DFT results

hexagonal PtPd3 (P-6m2, #187), Ir substitutional on Pt (Ir_{Pt}), on 1 of 9 sublattice sites
functional: HSE06
density of states within about 0.4 eV of the Fermi level: 1.277 states/eV per atom

hexagonal Ti3GaN2 (P6_3/mmc, #194)
functional: HSEsol
density of states within about 0.4 eV of the Fermi level: 0.388 states/eV per atom

Ti (P6/mmm), Li substituting for Ti (14-fold site), 2.78% Li
functional: HSE06
density of states within about 0.4 eV of the Fermi level: 0.636 states/eV per atom

monoclinic Ta3W3S6SbTe5 (Cm, #8), far configuration
functional: r2SCAN+D3(BJ)
density of states within about 0.4 eV of the Fermi level: 0.473 states/eV per atom

tetragonal ordered Hf0.5Ti0.5C (P4/nmm, #129)
functional: WC
density of states within about 0.4 eV of the Fermi level: 0.160 states/eV per atom

orthorhombic ordered Ta5Ge2.5Si0.5 (F222, #22), neutral Ta-site vacancy (V_{Ta}) (11-fold site), periodic cell with 32 atoms
functional: HSEsol
density of states within about 0.4 eV of the Fermi level: 0.266 states/eV per atom

tetragonal Zr2PdZn2 (P4/mbm, #127), neutral Zr-on-Zn antisite defect (Zr_{Zn}), periodic cell with 30 atoms
functional: r²SCAN
density of states within about 0.4 eV of the Fermi level: 0.649 states/eV per atom

Ba2CuZn (P63/mmc), Fe substituting for Cu, 1 in 8
functional: GGA-PBEsol
density of states within about 0.4 eV of the Fermi level: 0.883 states/eV per atom
largest spin moment on one atom: 2.295 μB